DFT results

bulk ZnTe (F-43m) in which 3.12% of the tellurium sites are occupied by nitrogen (impurity density 5.6×10²⁰ cm⁻³), periodic array of neutral dopants, at the undoped r2SCAN+rVV10 lattice, no spin-orbit coupling / LAK on r2SCAN geometries (remark: the same calculation in HSE06 missed its lab check) / calculated change in the band gap (undoped host with as many holes in jellium) 0.003 eV / rise of the absorption edge (undoped host with as many holes in jellium) 0.293 eV / optical effective mass (undoped host with as many holes in jellium) 0.530 m_e / unscreened plasma energy (undoped host with as many holes in jellium) 1.20 eV